First-principles data

r²SCAN ΔSCF on r²SCAN+rVV10 geometries gives a surface Si atom (bonded to 6 Ni, and to Nb of the adsorbate; 1.5 Å below the adsorbate-free surface's top heavy atom) beside reacted NbCl5 (split into Cl3Nb (on Ni and Si), Cl (on Si) and Cl (on Ni and Si)) on clean NiSi(010) (Pnma setting, b the shortest axis) (coverage 0.89 × 10¹⁴ cm⁻²) (remark: its lab check passed, but had no case like this; the thin slab distorts; the surface is metastable, as it has a lower form; other products may be lower) a Si 2p3/2 BE (vs. EF, one-point calibration to experiment) of 99.28 eV, a Si 2p3/2 core-level shift with respect to the substrate line of -0.28 eV, an initial-state part of BE(Si 2p3/2) − BE(substrate Si 2p3/2) of -0.30 eV and a core-hole screening contribution to the Si 2p3/2 BE shift relative to the substrate signal of 0.02 eV.

r²SCAN ΔSCF on r²SCAN+rVV10 geometries predicts that a surface Si atom (bonded to 3 Si, and to Mn of the adsorbate; 0.1 Å above the adsorbate-free surface's top heavy atom) beside the adsorbed product of the step Si-H* + MnCp2 → Si-Mn(C5H5)* + CpH on H-terminated Si(100)-(2×1) (one H per dimer atom) (coverage 0.85 × 10¹⁴ cm⁻²) (remark: its lab check passed, but had no case like this; the product may have lower forms) has a Si 2p3/2 core ionization energy (relative to the vacuum level of the surface with no adsorbate, calibrated using one experimental peak) of 103.57 eV, a Si 2p3/2 core-level shift with respect to the substrate line of -0.28 eV, an initial-state part of BE(Si 2p3/2) − BE(substrate Si 2p3/2) of -0.35 eV and a core-hole screening contribution to the Si 2p3/2 BE shift relative to the substrate signal of 0.07 eV.

PBEsol ΔSCF on r²SCAN+rVV10 geometries gives a Si atom (bonded to O and 3 C) of intact adsorbed SiMe3(OMe) on clean C54-TiSi2(001) (coverage 0.64 × 10¹⁴ cm⁻²) (remark: its lab check passed, but had no case like this; the thin slab distorts; the surface is metastable, as it has a lower form; at best metastable, as a reacted form is lower; a bond of the surface opens; the hole is probably overscreened in this small cell) a Si 2p3/2 BE (vs. EF, one-point calibration to experiment) of 102.16 eV and a Si 2p3/2 core-level shift with respect to the substrate line of 3.01 eV.

PBEsol ΔSCF on r²SCAN+rVV10 geometries predicts that a surface Si atom (bonded to 3 Co and Si, and to I and Ti of the adsorbate; level with the adsorbate-free surface's top heavy atom) beside intact adsorbed TiI4 on clean CoSi2(111) with the surface stacking sequence Si/Co/Si (coverage 0.91 × 10¹⁴ cm⁻²) (remark: its lab check passed, but had no case like this; partly dissociated, with a bond stretched by over 18%; at best metastable, as a reacted form is lower) has a Si 2p3/2 BE (vs. EF, one-point calibration to experiment) of 99.41 eV and a Si 2p3/2 core-level shift with respect to the substrate line of -0.17 eV.

r²SCAN ΔSCF on r²SCAN+rVV10 geometries gives a surface Si atom (bonded to F and 3 O, and to N of the adsorbate; 1.3 Å below the adsorbate-free surface's top heavy atom) beside intact adsorbed N2H4 on SiO2(101) (α-cristobalite, 4.9 F nm⁻²) (coverage 0.61 × 10¹⁴ cm⁻²) (remark: its lab check passed, but had no case like this) a Si 2p3/2 core ionization energy (relative to the vacuum level of the surface with no adsorbate, calibrated using one experimental peak) of 109.90 eV, a Si 2p3/2 core-level shift with respect to the substrate line of 0.12 eV, an initial-state part of BE(Si 2p3/2) − BE(substrate Si 2p3/2) of 0.16 eV and a core-hole screening contribution to the Si 2p3/2 BE shift relative to the substrate signal of -0.04 eV.

r²SCAN ΔSCF on r²SCAN+rVV10 geometries gives a surface Si atom (bonded to 3 N, and to O of the adsorbate; 0.3 Å below the adsorbate-free surface's top heavy atom; Si-N 1.70 to 1.76 Å, Si-adsorbate O 1.65 Å) beside intact adsorbed Si(OEt)4 on bare β-Si3N4(0001) (coverage 0.67 per nm²) (remark: its lab check passed, but had no case like this; the surface is metastable, as it has a lower form; partly dissociated, with a bond stretched by over 18%) a Si 2p3/2 core ionization energy (relative to the vacuum level of the surface with no adsorbate, calibrated using one experimental peak) of 107.78 eV, a Si 2p3/2 core-level shift with respect to the substrate line of 0.97 eV, an initial-state part of BE(Si 2p3/2) − BE(substrate Si 2p3/2) of 0.85 eV and a core-hole screening contribution to the Si 2p3/2 BE shift relative to the substrate signal of 0.12 eV.

PBEsol ΔSCF on r²SCAN+rVV10 geometries gives a Si atom (bonded to 3 H and Si; 1.5 Å above the adsorbate-free surface's top heavy atom) of intact adsorbed Si2H6 on fluorinated m-HfO2(-111) at a coverage of 18.3 F atoms nm⁻² (coverage 0.76 × 10¹⁴ cm⁻²) (remark: its lab check passed, but had no case like this; the surface is metastable, as it has a lower form) a Si 2p3/2 core ionization energy (relative to the vacuum level of the surface with no adsorbate, calibrated using one experimental peak) of 106.58 eV.

HSE06 ΔSCF on r²SCAN+rVV10 geometries predicts that a surface Si atom (bonded to Si and 2 Ge, and to C of the adsorbate; 2.0 Å below the adsorbate-free surface's top heavy atom) beside reacted AlEt3 (split into C4H10AlCl (with Cl from the slab, with no bond to the surface) and C2H5 (on Si)) on Cl:Si0.5Ge0.5(100)-(2×1) with both atoms of every dimer singly Cl-terminated (coverage 0.82 × 10¹⁴ cm⁻²) (remark: its lab check passed, but had no case like this; one random arrangement of the alloy; other products may be lower) has a Si 2p3/2 core ionization energy (relative to the vacuum level of the surface with no adsorbate, calibrated using one experimental peak) of 105.47 eV and a Si 2p3/2 core-level shift with respect to the substrate line of 0.03 eV.

PBEsol ΔSCF on r²SCAN+rVV10 geometries predicts that a Si atom (in SiH3; bonded to 3 H, and to O of the surface) of the adsorbed product of the step O-H* + SiH3(NiPr2) → O-SiH3* + HNiPr2 on TiN(111) covered by 2/3 ML O + 1/3 ML OH, both on the N sites that continue the bulk lattice (coverage 1.08 × 10¹⁴ cm⁻²) (remark: its lab check passed, but had no case like this; an idealized termination; the product may have lower forms) has a Si 2p3/2 BE (vs. EF, one-point calibration to experiment) of 101.52 eV.